Calculated properties

| compound | system | theory | remark | net s spin on the atom (in its PAW sphere) [electrons] | net p spin on the atom (in its PAW sphere) [electrons] | net d spin on the atom (in its PAW sphere) [electrons] |
|---|---|---|---|---|---|---|
| amorphous In-Ga-Zn oxide (In:Ga:Zn = 4:1:1) | Zn atom (neighbours O at 1.91, 2.00, 2.03 and 2.43 Å; H at 1.81 Å; nearest metal Ga at 2.98 Å; 1.81 Å from the defect) at interstitial H (charge 0; as H on metal; nearest metals Zn at 1.8 Å, Zn at 2.3 Å, Zn at 2.3 Å, Ga at 2.3 Å and Ga at 2.5 Å) | r2SCAN | a learned potential made the glass; the structure isn't a minimum in HSE06; this form is never the stable one in HSE06 | 0.006 | 0.021 | 0.043 |